First-principles data

Calculations on TaGe (F-43m) (4 GPa) with vdW-DF-cx yield an electronic DOS in a window of about ±0.2 eV centered on the Fermi energy of 0.779 states/eV per atom and an average Fermi velocity of 3.990 10⁵ m/s. With WC, we obtain for NbW (Cmmm) an electronic DOS in a window of about ±0.2 eV centered on the Fermi energy of 0.612 states/eV per atom, an average Fermi velocity of 7.645 10⁵ m/s, a G_VRH of 86.76 GPa and an isotropic Young's modulus in the Voigt–Reuss–Hill (VRH) scheme of 233.9 GPa. With MS2, we obtain for HfTiSi2 (Cmmm) an electronic DOS in a window of about ±0.2 eV centered on the Fermi energy of 0.487 states/eV per atom. Calculations on Pd2Ni2SiGe3 (Pm) with GGA-PBE yield an electronic DOS in a window of about ±0.2 eV centered on the Fermi energy of 0.294 states/eV per atom. With DFT-LDA, we obtain for Co2Pt2PdNi (C2/m) an electronic DOS in a window of about ±0.2 eV centered on the Fermi energy of 1.162 states/eV per atom, a spin polarization ratio near the Fermi energy of -55.45 % and a largest on-site spin moment of 1.880 Bohr magnetons. Calculations on HfZr3Si2Ge2 (Pm) with GGA-PBE yield an electronic DOS in a window of about ±0.2 eV centered on the Fermi energy of 0.231 states/eV per atom. Calculations on Sr2TiRuO6 (I4/m) ((001) plane strained biaxially by +2.4%) with GGA-PBE yield an electronic DOS in a window of about ±0.2 eV centered on the Fermi energy of 0.240 states/eV per atom, a spin polarization ratio near the Fermi energy of -85.46 %, a largest on-site spin moment of 1.057 Bohr magnetons, an E_strain of 12.76 meV atom⁻¹ and a mean in-plane stress σ∥ (positive = tensile) of 6.887 GPa. Calculations on YCo2Si2 (I4/mmm) (in the LaCo2Si2 lattice) with GGA-PBE yield an electronic DOS in a window of about ±0.2 eV centered on the Fermi energy of 0.607 states/eV per atom. With optB88-vdW, we obtain for FeNiB (Fmmm) ((010)-plane biaxial strain: -3%, cell clamped out of plane) an electronic DOS in a window of about ±0.2 eV centered on the Fermi energy of 0.891 states/eV per atom, a spin polarization ratio near the Fermi energy of -9.55 % and a largest on-site spin moment of 1.447 Bohr magnetons. With r2SCAN meta-GGA, we obtain for SrAl2SnO6 (P4/mmm) an electronic DOS in a window of about ±0.2 eV centered on the Fermi energy of 0.222 states/eV per atom. With DFT-LDA, we obtain for AgInS2 (R-3m) (remark: doubtful) an electronic DOS in a window of about ±0.2 eV centered on the Fermi energy of 0.199 states/eV per atom and an average Fermi velocity of 3.836 10⁵ m/s. With MS2, we obtain for hexagonal nickel(II) telluride (remark: doubtful) an electronic DOS in a window of about ±0.2 eV centered on the Fermi energy of 0.517 states/eV per atom and an average Fermi velocity of 5.273 10⁵ m/s. Calculations on TaNbRu2 (P4/mmm) with optB88-vdW yield an electronic DOS in a window of about ±0.2 eV centered on the Fermi energy of 0.915 states/eV per atom and an average Fermi velocity of 3.810 10⁵ m/s. Calculations on Pd2SiGe (P21) (-1% uniaxial strain along [010]) with GGA-PBEsol (remark: doubtful: it relaxed to a cell whose proportions differ from the given one's by over 8%) yield an electronic DOS in a window of about ±0.2 eV centered on the Fermi energy of 0.302 states/eV per atom, an E_strain of 0.678 meV atom⁻¹ and a σ (uniaxial, tension positive) of -1.414 GPa. Calculations on AgAl (Pm) ((001) plane strained biaxially by -1.5%) with DFT-LDA yield an electronic DOS in a window of about ±0.2 eV centered on the Fermi energy of 0.277 states/eV per atom. With SCAN, we obtain for EuSiSb2 (P3m1) (remark: doubtful) an electronic DOS in a window of about ±0.2 eV centered on the Fermi energy of 0.675 states/eV per atom and a spin polarization ratio near the Fermi energy of 38.30 %. Calculations on HfZr3N4 (C2/m) (uniaxial strain ε = +2.4% along [010]) with LDA (VWN) yield an electronic DOS in a window of about ±0.2 eV centered on the Fermi energy of 0.322 states/eV per atom. With LAK, we obtain for cobalt monophosphide (CoP) (P63/mmc) an electronic DOS in a window of about ±0.2 eV centered on the Fermi energy of 0.513 states/eV per atom and an average Fermi velocity of 5.421 10⁵ m/s. Calculations on Sn2Si3C4Ge (R3m) (4.5 GPa) with revTPSS yield an electronic DOS in a window of about ±0.2 eV centered on the Fermi energy of 0.198 states/eV per atom. Calculations on Zr2SiGe (Immm) (in the Ti2SiGe lattice) with r2SCAN meta-GGA yield an electronic DOS in a window of about ±0.2 eV centered on the Fermi energy of 0.382 states/eV per atom and an average Fermi velocity of 5.908 10⁵ m/s. With RPBE, we obtain for Cd5ZnP2BiAs (Amm2) an electronic DOS in a window of about ±0.2 eV centered on the Fermi energy of 0.088 states/eV per atom. With GGA-PBEsol, we obtain for Y2Mn2O3S3 (P-4m2) an electronic DOS in a window of about ±0.2 eV centered on the Fermi energy of 0.464 states/eV per atom, a spin polarization ratio near the Fermi energy of -25.91 % and a largest on-site spin moment of 3.151 Bohr magnetons. Calculations on an isolated sheet of niobium diselenide (NbSe2) (in-plane strain: -0.5%, biaxial) with r2SCAN meta-GGA yield an electronic DOS in a window of about ±0.2 eV centered on the Fermi energy of 0.915 states/eV per atom, an E_strain of 0.789 meV atom⁻¹ and a mean in-plane stress (σxx + σyy)/2 (negative in compression) of -0.664 N/m. With GGA-PBEsol, we obtain for palladium(II) selenide (PdSe) (Fm-3m) an electronic DOS in a window of about ±0.2 eV centered on the Fermi energy of 0.569 states/eV per atom, an average Fermi velocity of 9.507 10⁵ m/s, a G_VRH of 24.60 GPa, an isotropic Young's modulus in the Voigt–Reuss–Hill (VRH) scheme of 69.44 GPa and a relative energy E_rel (reference: P42/m structure) of 99.60 meV atom⁻¹.